Simulation summary

LAK on r2SCAN geometries predicts that an O atom (bonded to 1 In and 2 Ga; 2.81 Å from the defect) at an O vacancy (charge +2; the missing O was bonded to 1 In, 2 Ga and 1 Zn; nearest metals In at 2.3 Å, Zn at 2.3 Å, Ga at 2.4 Å, Ga at 2.7 Å and Ga at 2.9 Å) in amorphous InGaZnO4 (remark: such values missed their lab check; a learned potential made the glass; includes a lasting rearrangement of the glass) has a ¹⁷O QCC (C_Q) of 4.69 MHz.